DFT results

compound; space group; functional; remark; result; observed
tetragonal BiOI; -; DFT-LDA; -; highest phonon at Γ with LO-TO splitting 490 cm⁻¹; -
monoclinic Pb2KCl5; #14; r2SCAN+D3; it relaxed far from the starting structure; highest phonon at Γ with LO-TO splitting 231 cm⁻¹; -
tarapacaite (CrK2O4); -; r2SCAN, harmonic; -; highest phonon at Γ with LO-TO splitting 992 cm⁻¹; -
211 MAX phase AlNb2C; -; GGA-PBE; the same as without the splitting, since it is a metal in PBE; highest phonon at Γ with LO-TO splitting 633 cm⁻¹; -
211 MAX phase AlV2C; -; optB86b-vdW; the same as without the splitting, since it is a metal in optB86b-vdW; highest phonon at Γ with LO-TO splitting 706 cm⁻¹; -
chalcopyrite AgGaS2; I-42d; revPBE; -; highest phonon at Γ with LO-TO splitting 357 cm⁻¹; -
cubic Co3O4; -; HSEsol; -; highest phonon at Γ with LO-TO splitting 761 cm⁻¹; -
rock-salt AgF; Fm-3m; vdW-DF-cx; the same as without the splitting, since it is a metal in vdW-DF-cx; highest phonon at Γ with LO-TO splitting 191 cm⁻¹; zone-centre LO phonon = 9.6 THz, or 320 cm⁻¹ (NaCl structure)
rock-salt SrSe; Fm-3m; PBE+D3; -; "highest phonon at Γ with LO-TO splitting 201 cm⁻¹; LO phonon at Γ 201 cm⁻¹"; zone-centre LO phonon = 201 cm⁻¹
rock-salt NaF; Fm-3m; B3LYP; -; "highest phonon at Γ with LO-TO splitting 408 cm⁻¹; LO phonon at Γ 408 cm⁻¹"; zone-centre LO phonon = 422 cm⁻¹ (single crystal)
rutile MgF2; -; PBEsol, harmonic, on the crystal relaxed again in that; -; highest phonon at Γ with LO-TO splitting 605 cm⁻¹; -
1T-ZrS2; #164; GGA-PBE; -; highest phonon at Γ with LO-TO splitting 333 cm⁻¹; -